Within r²SCAN+rVV10, HfI4 adsorbed on bare NiSi(010), in the setting Pnma, whose b is the shortest axis (coverage 0.89 per nm², intact) (remark: partly dissociated, with a bond stretched by over 18%; the thin slab distorts; the surface is metastable, as it has a lower form; at best metastable, as a reacted form is lower in r2SCAN+rVV10) is found to have a shortest bond from adsorbate Hf to surface Ni of 2.80 angstrom, a shortest bond from adsorbate Hf to surface Si of 2.62 angstrom, a shortest bond from adsorbate I to surface Si of 2.63 angstrom, a shortest bond from adsorbate I to surface Ni of 2.62 angstrom and a largest change in Hf–I bond distance upon adsorption of 0.600 angstrom.